Q: What does BSE on r2SCAN give for tetragonal cerium(IV) silicate in I41/amd?
A: The linear dichroism of the O K edge is 0.57 Mb and the depth of the O K edge's first peak under the conduction band by the Bethe-Salpeter equation is 1.2 eV.

Q: What does BSE on r2SCAN give for orthorhombic lanthanum dysprosium oxide in Pnma?
A: The linear dichroism of the O K edge is 0.93 Mb and the depth of the O K edge's first peak under the conduction band by the Bethe-Salpeter equation is 0.7 eV.

Task: estimate the BSE on r2SCAN result for BiScO3 in R3c.
Answer: linear dichroism of the O K edge 0.66 Mb and depth of the O K edge's first peak under the conduction band by the Bethe-Salpeter equation 0.2 eV

Task: estimate the BSE on r2SCAN result for high-temperature lanthanum borate.
Answer: linear dichroism of the O K edge 2.52 Mb and depth of the O K edge's first peak under the conduction band by the Bethe-Salpeter equation 1.1 eV